First-principles data

We ran RPBE//r2SCAN+rVV10 on the reaction GeH3SiH3(g) → GeH2SiH3* + H* (dissociative adsorption) at the two atoms of one dimer (bare Si and bare Si) on otherwise Cl-covered Si(001)-2×1 (2.36 nm² cell) (remark: not checked against measurements) and found that its adsorption energy before reaction (negative if bound) is -0.08 eV and its reaction energy (from the separated reactants to the product) is -1.66 eV. When the complex formed by a boron-for-carbon substitution and a chlorine-for-carbon substitution (B_C–Cl_C) in 4H-SiC in P63mc (4H polytype, charge 0, on the C site with 4 Si at 1.88 to 1.90 Å and the C site with 4 Si at 1.89 Å, atom: B with 4 Si at 1.85 to 1.93 Å, part of the defect) is calculated with PBEsol ΔSCF on r2SCAN geometries (remark: such values missed their lab check, which had only other elements), the core-level B 1s binding-energy shift (relative to B on Si's site at charge -1) is -2.88 eV. We ran HSE06 on r2SCAN geometries on an O atom (bonded to 2 In and 1 Ga at 1.80 to 2.12 Å) in a-InGaZnO (In:Ga:Zn = 10:1:1) (defect-free, quenched sample 6) (remark: such values missed their lab check; a learned potential made the glass) and found that its quadrupole coupling C_Q of ¹⁷O is 5.16 MHz. When the complex formed by a magnesium-for-zirconium substitution and a vacant oxygen site (Mg_Zr–Va_O) in monoclinic ZrO2 in P21/c (charge +1, spin 1/2, on the O site with 3 Zr at a mean 2.09 Å, about C1 symmetry, nucleus: Zr with 7 O at 2.03 to 2.27 Å, 2.21 Å from the atom with the most spin) is calculated with r2SCAN on HSE06 geometries (remark: this charge is never the stable one; the isotropic part is numerically unsure by about 3 MHz; the isotropic part lacks core polarization; in a test radical the isotropic part was over 25% off the all-electron value), the isotropic ⁹¹Zr hyperfine coupling a is 8.71 MHz.